Computed values

With r2SCAN, we obtain for cubic PtRuScY (F-43m) a mean Bader charge (Y) of 1.63 e, a mean Bader charge (Sc) of 1.59 e, a mean Bader charge (Ru) of -1.34 e and a mean Bader charge (Pt) of -1.89 e.
Calculations on Re2OBr8 (P-1) with r2SCAN+rVV10 yield a quadrupole coupling size (O) of 1.91 MHz and a highest NQR line (O) of 0.561 MHz.
With r2SCAN+rVV10, we obtain for monoclinic Na2GeSe3 (P2_1/c) an energy above hull of 0.0 meV/atom, a cohesive energy of 3.30 eV/atom and a density of 3.80 g/cm³. Measurements on Na2GeSe3 (monoclinic, second modification) find a density of 3.72 g/cm³ (calculated from lattice parameters, X-ray).
Calculations on monoclinic RePbO4F (C2/m) with r2SCAN+rVV10 yield a hole density of states mass of 2.7 m_e, an effective density of valence states at 300 K of 1.1e+20 per cm³ and a distance to the next valence band of 0.55 eV.
Calculations on monoclinic ordered Rb0.5Na1.5Ga2Se3 (C2/m) with r2SCAN+rVV10 yield an electron effective mass of 0.24 electron masses.
With r2SCAN, we obtain for Er6Ni2Sn (Immm) a nearest neighbours (Ni–Ni) of 2.51 Å, a nearest neighbours (Er–Ni) of 2.67 Å and a nearest neighbours (Er–Sn) of 3.03 Å.
Calculations on monoclinic PtAgNa2O4 (P2/m) with r2SCAN yield a nearest neighbours (Pt–O) of 2.02 Å, a nearest neighbours (Ag–O) of 2.17 Å and a nearest neighbours (Na–O) of 2.33 Å.
Calculations on tetragonal Pd3IrY2Ge4 (P-4m2) with r2SCAN yield a unscreened plasma energy of free electrons of 4.64 eV, a least unscreened plasma energy over polarisations of 4.27 eV, a lowest plasmon of 15.54 eV, a plasmonic quality −ε1/ε2 at 633 nm of 0.47, a sunlight absorbed by an opaque piece of 42 % and a daylight through a 10 nm film of 34 %.
Calculations on monoclinic SnIn4Co2Zr4 (P2/m) with r2SCAN yield a mean Bader basin volume (Zr) of 15.9 Å³, a mean Bader basin volume (Co) of 17.0 Å³, a mean Bader basin volume (In) of 24.8 Å³ and a mean Bader basin volume (Sn) of 26.6 Å³.
Calculations on triclinic C6H12N10O3 (P-1) with r2SCAN+rVV10 shifted to the HSE06 gap yield an onset of direct absorption at 1 per μm of 5.53 eV, a calculated onset above band gap of 0.13 eV, an onset of direct absorption at 10 per μm of 6.18 eV, a direct absorption at 589 nm of 0.00 per μm and an efficiency of an ideal solar cell 0.5 μm thick by direct absorption of 0.0 %.
With r2SCAN, we obtain for hexagonal Ru3Zr7 (P6_3mc) a unscreened plasma energy of free electrons of 1.97 eV, a lowest plasmon of 16.75 eV, a sunlight absorbed by an opaque piece of 37 %, a daylight through a 10 nm film of 15 %, a width of hyperbolic range of 0.00 eV and a mean interband ε2 from 800 to 2500 nm of 57.
Calculations on trigonal IrNaRbCl6 (P312) with r2SCAN+rVV10 yield an electron density of states mass of 8.4 m_e, an effective density of conduction states at 300 K of 6.1e+20 per cm³, a distance to the next conduction band of its spin of 2.22 eV, a hole mass of 8.8 m_e, a hole density of states mass of 9.1 m_e and an effective density of valence states at 300 K of 6.9e+20 per cm³.